Calculated properties

Pm-3m TlBr(110) on F-43m CdS(110) by r²SCAN+rVV10 → work of separation 0.598 J/m2, closest atomic contact across the interface 2.79 angstrom, interface dipole potential step ΔV -0.975 eV
P63/mmc Mo2GaC(0001) on F-43m SiGe(110) by r²SCAN+rVV10 (remark: this method failed a lab check: work of separation) → work of separation 4.13 J/m2
vertical MoxW1−xSe2 (x = 0.5)/PtSeTe heterostructure of monolayers by HSE06 with r²SCAN's spin-orbit shift → calculated E_g(bottom layer) 1.13 eV, calculated E_g(top layer) 1.76 eV
rock-salt barium monoxide (Fm-3m) by r2SCAN → shear modulus μ 37 GPa, Young's modulus (Y) 96 GPa; vs experiment: shear modulus = 36 GPa (cubic, single crystal, 298 K, Hill average from single-crystal moduli)
cubic GeTe (111)/cubic GaAs (111)B interface, fit 3 by r²SCAN+rVV10 with HSE06 band edges → valence band step from the substrate to the film 0.250 eV, conduction band step from the substrate to the film -0.774 eV
post-perovskite CaPtO3 (110)/t-ZrO2 (100) interface by r²SCAN+rVV10 with HSE06 band edges → valence band step from the substrate to the film 1.55 eV, conduction band step from the substrate to the film -1.04 eV
orthorhombic BaB2Se6 (001)/cubic Si (110) interface, fit 3 by r²SCAN+rVV10 with HSE06 band edges → valence band step from the substrate to the film -0.449 eV, conduction band step from the substrate to the film 1.03 eV
InxGa1−xAs (x = 0.0625)–InxGa1−xP (x = 0.5) heterointerface, (001) orientation, at the in-plane lattice constant of AlP0.75Sb0.25 by HSE06 with spin–orbit coupling → conduction band step from the first layer to the second layer 0.246 eV, valence band step from the second layer to the first layer 0.500 eV, calculated E_g(first layer) 1.20 eV, calculated E_g(second layer) 1.95 eV